Task: estimate the r2SCAN result for BaNi<sub>5</sub>Ga<sub>3</sub> (P4/mmm).
Answer: ΔE<sub>f</sub> -0.29 eV per atom

Task: estimate the r2SCANh result for SrSnO3 (I4/mmm).
Answer: ΔE<sub>f</sub> -2.47 eV per atom

Q: What does r2SCAN+rVV10 give for MgZnBeTe<sub>3</sub> (P3<sub>1</sub>)?
A: The ΔE<sub>f</sub> is -0.65 eV per atom.

Q: What does r2SCAN give for Hf<sub>3</sub>Nb<sub>4</sub>N<sub>8</sub> (P6<sub>3</sub>/mmc)?
A: The ΔE<sub>f</sub> is -1.62 eV per atom.

Task: estimate the r2SCAN+rVV10 result for ScHf<sub>2</sub>Ge<sub>4</sub>VSe<sub>12</sub> (C2).
Answer: ΔE<sub>f</sub> -0.90 eV per atom

Task: estimate the r2SCAN result for TmAlO3 (Pnma).
Answer: ΔE<sub>f</sub> -3.70 eV per atom

Q: What does r2SCAN give for Ni<sub>4</sub>Pt<sub>5</sub> (I4/mmm)?
A: The ΔE<sub>f</sub> is -0.09 eV per atom.

Q: What does HSE06 give for ZnGaAl<sub>2</sub>SiN<sub>5</sub> (P2<sub>1</sub>)?
A: The ΔE<sub>f</sub> is -1.06 eV per atom.

Q: What does r2SCAN give for Mg<sub>3</sub>Zr<sub>4</sub>N<sub>7</sub> (C2/m)?
A: The ΔE<sub>f</sub> is -1.66 eV per atom.

Task: estimate the r2SCAN result for Be<sub>6</sub>BCl<sub>3</sub>F<sub>12</sub> (R-3m).
Answer: ΔE<sub>f</sub> -3.06 eV per atom

Q: What does r2SCAN give for Lu<sub>3</sub>GaN (Pm-3m)?
A: The ΔE<sub>f</sub> is -1.10 eV per atom.

Task: estimate the r2SCAN result for Ba<sub>3</sub>Sr<sub>4</sub>Ge<sub>13</sub> (Cmcm).
Answer: ΔE<sub>f</sub> -0.56 eV per atom

Task: estimate the PBE0 result for Zn2Hf5O12 (P-1).
Answer: ΔE<sub>f</sub> -3.13 eV per atom

Task: estimate the r2SCAN result for Sn<sub>3</sub>SiO<sub>4</sub>(PO<sub>4</sub>)<sub>2</sub> (P1).
Answer: ΔE<sub>f</sub> -2.19 eV per atom

Q: What does r2SCAN give for LiAlTa<sub>2</sub>Nb<sub>2</sub>O<sub>12</sub> (Cmm2)?
A: The ΔE<sub>f</sub> is -2.98 eV per atom.

Q: What does r2SCAN give for Y<sub>10</sub>AlGe<sub>5</sub> (Amm2)?
A: The ΔE<sub>f</sub> is -0.83 eV per atom.

Task: estimate the r2SCAN result for Ir6In2B3Sb (P-62m).
Answer: ΔE<sub>f</sub> -0.22 eV per atom

Task: estimate the r2SCAN result for AlP (Pm-3n).
Answer: ΔE<sub>f</sub> -0.54 eV per atom
In experiments on AlP (F-43m), the formation enthalpy is -166.5 kJ/mol, or -0.8628 eV/atom (single crystal, 298 K).

Q: What does PBE0 give for Tl<sub>2</sub>OsO<sub>6</sub> (P4<sub>2</sub>/mnm)?
A: The ΔE<sub>f</sub> is -0.68 eV per atom.

Q: What does r2SCAN give for CsSc<sub>9</sub>Ir<sub>8</sub>Pt<sub>4</sub>Al<sub>5</sub>Te<sub>2</sub> (Pmmm)?
A: The ΔE<sub>f</sub> is -1.15 eV per atom.

Q: What does r2SCAN+D4 give for W<sub>3</sub>MoZn<sub>4</sub>Al<sub>8</sub> (P2<sub>1</sub>/m)?
A: The ΔE<sub>f</sub> is -0.17 eV per atom.

Q: What does r2SCAN give for LiPd2Si (Fm-3m)?
A: The ΔE<sub>f</sub> is -0.68 eV per atom.

Q: What does HSE06 give for LaMn<sub>3</sub>(IO<sub>3</sub>)(SeO<sub>3</sub>)<sub>7</sub> (P1)?
A: The ΔE<sub>f</sub> is -1.08 eV per atom.

Q: What does r2SCAN+rVV10 give for Cs<sub>2</sub>Th<sub>2</sub>As<sub>3</sub> (R-3m)?
A: The ΔE<sub>f</sub> is -1.15 eV per atom.